Computed values

| Compound | Symmetry | Functional | Magnetic moment [μB per atom] |
|---|---|---|---|
| Mg₂V₅B₁₂ | R3̄m | PBEsol | 0.0 |
| Ta₅C₄Sb₂ | R3̄m | r2SCAN | 0.0 |